DFT results

alpha-Al2O3, pair made of Zr substituting for Al and F substituting for O, charge +1, spin 1/2, about C1 symmetry, nucleus: O with 4 Al at 1.89 to 2.02 Å, 3.04 Å from the atom with the most spin / DFT-HSE06 / isotropic ¹⁷O hyperfine coupling a -11.9 MHz / axial ¹⁷O hyperfine coupling b (A∥ = a + 2b) -1.30 MHz / quadrupole coupling eQVzz/h of ¹⁷O 2.51 MHz / field-gradient asymmetry η 0.15 / net spin on the atom (in its Voronoi cell) 0.012 electrons / net s spin on the atom (in its PAW sphere) 0.001 electrons
monoclinic ZrO2 [P21/c], Ti on Zr's site next to a vacancy of O, charge 0, spin 1, on the O site with 3 Zr at a mean 2.09 Å, about C1 symmetry, nucleus: O with 3 Zr at 2.06 to 2.12 Å, 3.67 Å from the atom with the most spin / PBEsol on HSE06 geometries / isotropic ¹⁷O hyperfine coupling a -2.40 MHz / axial ¹⁷O hyperfine coupling b (A∥ = a + 2b) -0.99 MHz / quadrupole coupling eQVzz/h of ¹⁷O 0.79 MHz / net spin on the atom (in its Voronoi cell) 0.030 electrons